Calculated properties

HoFe6Ga6 [Immm]
functional: r²SCAN
Ho local moment (4f moments not included): -0.15 μ_B

Er [P63/mmc]
functional: r²SCAN
Er local moment (4f moments not included): 0.34 μ_B